Computed values

crystal, symmetry, theory, remark, energy of mixing from Au5AgSb and Au5ZnSb in the P4/mmm structure [meV/atom]
AgAu10Sb2Zn, I4/mmm, LDA, doubtful: it includes the strain energy of another functional's geometry, 4.711